* cadmium mercury sulfide CdHgS2 in I-42d: HISS calculated band gap 1.68 eV
* yttrium lanthanum oxide Y2La2O in P4/mmm: r²SCAN cell volume per atom 26.1 Å³ per atom
* Ba3As2Bi in P-62m: PET-OMAD-S+D3(BJ) (machine-learned potential) VRH shear modulus G 14.70 GPa, Hill-averaged Young's modulus 38.65 GPa, elastic stiffness coefficient c11 52.77 GPa, elastic stiffness coefficient c12 31.83 GPa, elastic stiffness coefficient c13 22.93 GPa, elastic stiffness coefficient c33 52.49 GPa
* Li2H4O2BrI in Pmm2, uniaxial [001] strain of +1%, laterally clamped: LDA (remark: without LO-TO splitting) maximum zone-center phonon frequency (no LO-TO splitting) 3316 cm^-1
* Ga2Al2As2PSb in P2: r²SCAN+SOC ΔHf -0.45 eV atom⁻¹
* HfPb2GeO8 in Pmmm: r²SCAN+rVV10 hole effective mass (harmonic mean over directions) 2.174 m₀
* gallium aluminum phosphide Ga2AlP3 in P3m1, biaxially strained by +2% in the (0001) plane: r²SCAN0 calculated band gap 3.00 eV
* calcium yttrium indium oxide CaY2InO in P4/mmm: r²SCAN calculated band gap 0.00 eV
* Rb2NaInICl3 in Pm: PBEsol Debye characteristic temperature from elastic data 130.1 K
* zinc lead oxide Zn2PbO4 in Fd-3m: HSE12 Poisson's ratio (Hill) 0.368, speed of sound (longitudinal, polycrystalline) 5.328 km/s, transverse acoustic velocity vT in polycrystalline form 2.437 km/s, Debye characteristic temperature from elastic data 356.9 K
* vanadium germanide V7Ge in Pm-3: PBEsol+DMFT largest long-lived d-shell local moment in the paramagnetic state 0.225 μ_B, largest instantaneous d-electron local moment 1.903 μ_B, quasiparticle mass enhancement 1.284
* Ti3IrPdIn3 in P-6: HSE06 calculated band gap 0.00 eV
* barium orthovanadate (Ba3V2O8) in R-3m, -0.75% uniaxial strain parallel to [1-100]: r²SCAN mean transverse normal strain 0.226 %
* tungsten monohydride (WH) in P6_3/mmc, biaxially strained by -1.5% in the (0001) plane: PBEsol (remark: without LO-TO splitting) maximum zone-center phonon frequency (no LO-TO splitting) 1079 cm^-1
* rubidium magnesium thallium fluoride RbMgTlF4 in I4mm: LDA cell volume per atom 15.1 Å³ per atom
* Sr6Bi3IBr2 in C2/m, (001)-plane biaxial strain: +4.5%, cell clamped out of plane: PBEsol E_strain 26.76 meV atom⁻¹, avg. in-plane stress (+ = tension) 2.333 GPa
* In4GaAs4Sb in I-4m2, (001)-plane biaxial strain: +1.5%, cell clamped out of plane: PET-OMAD-S (machine-learned potential) E_strain 4.352 meV atom⁻¹, avg. in-plane stress (+ = tension) 1.572 GPa
* Mg2STe in R-3m: r²SCAN mass density 3.963 g cm⁻³, mean NN distance 2.772 Å, lattice parameter a 3.950 Å, lattice parameter c 38.74 Å, mean distance d_avg of the 6 nearest atoms from the Mg site 2.797 Å
* sodium magnesium vanadium oxide NaMgVO4 in Cmcm: PET-OMAD-S (machine-learned potential) (remark: without LO-TO splitting) maximum zone-center phonon frequency (no LO-TO splitting) 921 cm^-1
* magnesium cadmium sulfide MgCdS2 in R3m, uniaxial [0001] strain of +1%, laterally clamped: B1WC calculated band gap 2.81 eV
* hafnium zirconium tin carbide HfZr2SnC4 in P3m1: PBEsol cell volume per atom 15.9 Å³ per atom
* iron cobalt boride FeCoB in Ima2: HSEsol cell volume per atom 9.0 Å³ per atom
* Cd3Hg3Se2Te4 in Cm: PBEsol (remark: without LO-TO splitting) maximum zone-center phonon frequency (no LO-TO splitting) 175 cm^-1
* AuIn3As2Te2 in P-4m2, at 8 GPa: PBEsol cell volume per atom 27.0 Å³ per atom
* D022 vanadium trialuminide in I4/mmm, -0.8% uniaxial strain parallel to [100]: PBEsol (remark: without LO-TO splitting) maximum zone-center phonon frequency (no LO-TO splitting) 396 cm^-1
* V8Se3S in I4mm: vdW-DF3-opt1 electronic DOS in a window of about ±0.4 eV centered on the Fermi energy 0.782 states/eV per atom, alloy formation enthalpy from the P4/nmm parent compounds V2S and V2Se 0.457 meV atom⁻¹
* silver lead bromide Ag2PbBr4 in C2/m, biaxially strained by -0.75% in the (010) plane: GFN1-xTB (tight binding) (remark: doubtful: it relaxed to a cell whose proportions differ from the given one's by over 8%) lowest q = 0 optical phonon frequency ν_opt (minus sign if imaginary) 28.83 cm^-1
* Mg2ZnO3 in I4/mmm, -1.6% uniaxial strain along [001]: AM05 E_strain 1.791 meV atom⁻¹, uniaxial stress σ (positive in tension) -3.998 GPa
* lithium oxide LiO8 in F222: r²SCAN cell volume per atom 10.1 Å³ per atom
* LuTaSe4 in P2/c: PBEsol CBM effective mass 1.29 m₀
* palladium telluride PdTe5 in Cmmm, at 1.5 GPa: rVV10 (remark: doubtful) electronic DOS in a window of about ±0.2 eV centered on the Fermi energy 0.415 states/eV per atom
* cubic ZrO2 in Fm-3m: PET-OMat-S (machine-learned potential) ΔE relative to Pnma -37.31 meV atom⁻¹